The reaction Si-N + NH3 → Si-NH2 + H-N of one molecule with one Si-N bond in hydrogenated a-SiCN containing 39 atom % H (Si36N22C28H54 supercell) (a single 1.72 Å bond taken as typical, Si under attack has 2 Si–N and 2 Si–C bonds, leaving N bridges 3 Si with angles of 113° and 121° to the attacked bond) was studied in r2SCAN+rVV10 (remark: not checked against measurements; the glass is a bond-switching model), where its energy of the pre-reaction complex relative to the gas-phase molecule and the bare glass equals -0.41 eV.